DFT results

LaAgSn (P-6m2) by r2SCAN -> Sn 5s orbital occupancy per atom 1.4, EF-referenced center of mass of the occupied Sn 5s partial DOS -7.63 eV, Sn 5p orbital occupancy per atom 3.1, EF-referenced center of mass of the occupied Sn 5p partial DOS -2.17 eV
monoclinic Sn2P2S6 (C2/m) by r2SCAN+rVV10 -> Sn 5s orbital occupancy per atom 1.9, centre of gravity of the occupied Sn 5s states with respect to the top of the valence band -5.59 eV, Sn 5p orbital occupancy per atom 1.6, P 3p orbital occupancy per atom 2.9, S 3p orbital occupancy per atom 4.5, centre of gravity of the occupied S 3p states with respect to the top of the valence band -3.24 eV
orthorhombic Mg3Cu4Ge4 (Immm) by r2SCAN -> Cu 3d orbital occupancy per atom 9.7, EF-referenced center of mass of the occupied Cu 3d partial DOS -3.56 eV, Ge 4s orbital occupancy per atom 1.6, EF-referenced center of mass of the occupied Ge 4s partial DOS -8.89 eV, Ge 4p orbital occupancy per atom 3.7, EF-referenced center of mass of the occupied Ge 4p partial DOS -3.31 eV
rhombohedral BaZn6Ga12 (R-3m) by r2SCAN -> Ga 4p orbital occupancy per atom 2.3, EF-referenced center of mass of the occupied Ga 4p partial DOS -3.66 eV
BaPdAg2Ga4 (R-3m) by r2SCAN -> Ba 5p orbital occupancy per atom 5.9, EF-referenced center of mass of the occupied Ba 5p partial DOS -13.88 eV, Pd 4d orbital occupancy per atom 9.3, EF-referenced center of mass of the occupied Pd 4d partial DOS -3.55 eV, Ag 4d orbital occupancy per atom 9.7, EF-referenced center of mass of the occupied Ag 4d partial DOS -5.52 eV
monoclinic Mg4In2Ga3 (C2/m) by r2SCAN -> In 5s orbital occupancy per atom 1.4, EF-referenced center of mass of the occupied In 5s partial DOS -5.39 eV, In 5p orbital occupancy per atom 2.6, EF-referenced center of mass of the occupied In 5p partial DOS -3.30 eV, Ga 4s orbital occupancy per atom 1.5, EF-referenced center of mass of the occupied Ga 4s partial DOS -5.74 eV
Na2AsTe2 (P212121) by r2SCAN+rVV10 -> Te 5p orbital occupancy per atom 4.7, centre of gravity of the occupied Te 5p states with respect to the top of the valence band -1.58 eV
PdPt2Sn4 (C2/m) by r2SCAN -> Pd 4d orbital occupancy per atom 9.3, EF-referenced center of mass of the occupied Pd 4d partial DOS -3.60 eV, Pt 5d orbital occupancy per atom 9.0, EF-referenced center of mass of the occupied Pt 5d partial DOS -3.69 eV, Sn 5s orbital occupancy per atom 1.5, EF-referenced center of mass of the occupied Sn 5s partial DOS -7.34 eV
monoclinic La4RuIn2 (P21/m) by r2SCAN -> In 5s orbital occupancy per atom 1.2, EF-referenced center of mass of the occupied In 5s partial DOS -5.41 eV, In 5p orbital occupancy per atom 2.2, EF-referenced center of mass of the occupied In 5p partial DOS -1.41 eV
monoclinic ScPt2Si3 (C2/m) by r2SCAN -> Sc 3d orbital occupancy per atom 1.9, EF-referenced center of mass of the occupied Sc 3d partial DOS -2.64 eV, Pt 5d orbital occupancy per atom 8.9, EF-referenced center of mass of the occupied Pt 5d partial DOS -4.73 eV, Si 3p orbital occupancy per atom 2.8, EF-referenced center of mass of the occupied Si 3p partial DOS -4.43 eV
fresnoite (Ba2TiSi2O8) by r2SCAN -> Ba 5p orbital occupancy per atom 5.9, centre of gravity of the occupied Ba 5p states with respect to the top of the valence band -10.01 eV, Ti 3d orbital occupancy per atom 2.0, centre of gravity of the occupied Ti 3d states with respect to the top of the valence band -2.37 eV, Si 3p orbital occupancy per atom 0.9, centre of gravity of the occupied Si 3p states with respect to the top of the valence band -3.71 eV
tetragonal Pd2Pt3 (I4/mmm) by r2SCAN -> Pd 4d orbital occupancy per atom 9.2, EF-referenced center of mass of the occupied Pd 4d partial DOS -2.82 eV, Pt 5d orbital occupancy per atom 8.9, EF-referenced center of mass of the occupied Pt 5d partial DOS -3.22 eV
SrAgAs (I41md) by r2SCAN+rVV10 -> Ag 4d orbital occupancy per atom 9.8, EF-referenced center of mass of the occupied Ag 4d partial DOS -5.34 eV, As 4s orbital occupancy per atom 1.8, EF-referenced center of mass of the occupied As 4s partial DOS -10.97 eV, As 4p orbital occupancy per atom 4.6, EF-referenced center of mass of the occupied As 4p partial DOS -2.53 eV
triclinic C14H12ClNO3S (P-1) by r2SCAN+rVV10 -> N 2p orbital occupancy per atom 3.7, centre of gravity of the occupied N 2p states with respect to the top of the valence band -5.22 eV, S 3p orbital occupancy per atom 1.5, centre of gravity of the occupied S 3p states with respect to the top of the valence band -7.35 eV, Cl 3p orbital occupancy per atom 5.1, centre of gravity of the occupied Cl 3p states with respect to the top of the valence band -2.88 eV
Li2ZrAs2 (P-3m1) by r2SCAN -> Zr 4d orbital occupancy per atom 2.8, As 4s orbital occupancy per atom 1.6, EF-referenced center of mass of the occupied As 4s partial DOS -10.81 eV, As 4p orbital occupancy per atom 4.3, EF-referenced center of mass of the occupied As 4p partial DOS -2.71 eV
hexagonal CaCdGe (P-62m) by r2SCAN -> Cd 4d orbital occupancy per atom 10, EF-referenced center of mass of the occupied Cd 4d partial DOS -9.59 eV, Ge 4s orbital occupancy per atom 1.7, EF-referenced center of mass of the occupied Ge 4s partial DOS -8.57 eV, Ge 4p orbital occupancy per atom 4.2, EF-referenced center of mass of the occupied Ge 4p partial DOS -2.32 eV
tetragonal La2Pd3InSn4 (P-4m2) by r2SCAN -> La 5d orbital occupancy per atom 2.1, EF-referenced center of mass of the occupied La 5d partial DOS -2.27 eV, La 4f orbital occupancy per atom 0.2, EF-referenced center of mass of the occupied La 4f partial DOS -1.55 eV, Pd 4d orbital occupancy per atom 9.3, EF-referenced center of mass of the occupied Pd 4d partial DOS -3.38 eV
monoclinic Hf3Ni7P4 (C2/m) by r2SCAN -> Hf 5d orbital occupancy per atom 3.3, EF-referenced center of mass of the occupied Hf 5d partial DOS -3.62 eV, Ni 3d orbital occupancy per atom 8.8, EF-referenced center of mass of the occupied Ni 3d partial DOS -2.52 eV, P 3p orbital occupancy per atom 3.9, EF-referenced center of mass of the occupied P 3p partial DOS -5.53 eV
TlBr2F (C2/m) by r2SCAN+rVV10 -> Tl 6s orbital occupancy per atom 1.0, centre of gravity of the occupied Tl 6s states with respect to the top of the valence band -5.49 eV, Tl 6p orbital occupancy per atom 0.8, centre of gravity of the occupied Tl 6p states with respect to the top of the valence band -2.65 eV, Br 4p orbital occupancy per atom 5.2, centre of gravity of the occupied Br 4p states with respect to the top of the valence band -1.27 eV
triclinic Na5Li4Ti5O14 (P1) by r2SCAN+U -> Ti 3d orbital occupancy per atom 2.0, centre of gravity of the occupied Ti 3d states with respect to the top of the valence band -5.29 eV, O 2p orbital occupancy per atom 5.1, centre of gravity of the occupied O 2p states with respect to the top of the valence band -4.58 eV
LiTlPb2Cl6 (R3) by r2SCAN+rVV10 -> Cl 3p orbital occupancy per atom 5.5, centre of gravity of the occupied Cl 3p states with respect to the top of the valence band -2.08 eV
monoclinic Ni3B (P21/m) by r2SCAN -> Ni 3d orbital occupancy per atom 8.8, EF-referenced center of mass of the occupied Ni 3d partial DOS -2.09 eV, B 2p orbital occupancy per atom 2.7, EF-referenced center of mass of the occupied B 2p partial DOS -4.86 eV
berthierite (FeSb2S4) by r2SCAN -> Fe 3d orbital occupancy per atom 6.3, centre of gravity of the occupied Fe 3d states with respect to the top of the valence band -3.07 eV, Sb 5s orbital occupancy per atom 1.8, centre of gravity of the occupied Sb 5s states with respect to the top of the valence band -8.87 eV, Sb 5p orbital occupancy per atom 2.4, S 3p orbital occupancy per atom 4.7
orthorhombic Sr2SnSeS3 (Ama2) by r2SCAN+rVV10 -> Sn 5s orbital occupancy per atom 1.2, centre of gravity of the occupied Sn 5s states with respect to the top of the valence band -7.94 eV, Sn 5p orbital occupancy per atom 2.1, Se 4p orbital occupancy per atom 5.0, centre of gravity of the occupied Se 4p states with respect to the top of the valence band -1.39 eV, S 3p orbital occupancy per atom 5.0